Calculated properties

Q: What does r2SCAN give for Ta20Ir3Ga7 in Pm?
A: The net spin moment is 0.0 μB per atom.

Q: What does r2SCAN+rVV10 give for CsCuSnS3 in C2/c?
A: The net spin moment is 0.0 μB per atom.

Task: estimate the vdW-DF3-opt2 result for rhombohedral In3Ta2S4 in R-3m.
Answer: net spin moment 0.0 μB per atom

Task: estimate the r2SCAN result for hexagonal GaZr4N3 in P6_3/mmc.
Answer: net spin moment 0.0 μB per atom

Q: What does r2SCAN give for rhombohedral In3Zr8N9 in R-3m?
A: The net spin moment is 0.0 μB per atom.

Q: What does r2SCAN give for orthorhombic Zr2Cu2Ga3 in Cmcm?
A: The net spin moment is 0.0 μB per atom.

Task: estimate the r2SCAN+rVV10 result for Bi4ThO12 in P-31m.
Answer: net spin moment 0.0 μB per atom

Q: What does r2SCAN give for tetragonal LiY3Sc4Si3Te in P4/nmm (remark: the magnetic order is undecided)?
A: The net spin moment is 0.3 μB per atom.

Task: estimate the r2SCAN+rVV10 result for Na2H3IO6 in R3.
Answer: net spin moment 0.0 μB per atom

Task: estimate the r2SCAN+rVV10 result for hexagonal K6NaCu7Te7 in P6_3/m.
Answer: net spin moment 0.0 μB per atom

Q: What does HSEsol give for YAuO2 in R-3m?
A: The net spin moment is 0.0 μB per atom.

Task: estimate the r2SCAN result for triclinic Li5W3O11(OH) in P-1.
Answer: net spin moment 0.0 μB per atom

Q: What does r2SCAN+rVV10 give for tetragonal RbSnTe2 in I-42m?
A: The net spin moment is 0.0 μB per atom.

Q: What does r2SCAN give for orthorhombic Mg2CdZnS4 in Pmn2_1?
A: The net spin moment is 0.0 μB per atom.

Q: What does r2SCAN give for monoclinic Y2TiSb4F30 in C2/m?
A: The net spin moment is 0.0 μB per atom.

Q: What does r2SCAN give for tetragonal Nb5Sb4 in I4/m?
A: The net spin moment is 0.0 μB per atom.

Task: estimate the r2SCAN result for orthorhombic Li3Mn2N2 in Pmma.
Answer: net spin moment 0.0 μB per atom

Task: estimate the r2SCAN result for tetragonal NbMoSb in P4/nmm.
Answer: net spin moment 0.0 μB per atom

Task: estimate the r2SCAN result for monoclinic Rb6K12Tm5AgV12O48 in C2/m (remark: 4f moments left out).
Answer: net spin moment 0.0 μB per atom

Q: What does r2SCAN+rVV10 give for tetragonal ScMg2BTe in P4/mmm?
A: The net spin moment is 0.0 μB per atom.

Q: What does PBEsol give for tetragonal Y4Pt2BrCl in P4/mmm?
A: The net spin moment is 0.0 μB per atom.

Task: estimate the r2SCAN result for orthorhombic AcPdIn in Pnma.
Answer: net spin moment 0.0 μB per atom

Task: estimate the r2SCAN result for orthorhombic La5RhSn4 in Cmcm.
Answer: net spin moment 0.0 μB per atom

Task: estimate the r2SCAN+rVV10 result for La3SnC in Pm-3m.
Answer: net spin moment 0.0 μB per atom